First-principles data

LAK predicts that merenskyite (PdTe2) has an electronic DOS in a window of about ±0.2 eV centered on the Fermi energy of 0.450 states/eV per atom and an average vF of 5.677 10⁵ m/s.